[HSE] nantokite (copper monochloride), (110) slab, 3.8 Å film: EA = 2.7 eV
[HSE] Al₅InSb₆ (aluminum indium antimonide) (P31m, trigonal), (101̄0) slab, 13.1 Å film: EA = 3.8 eV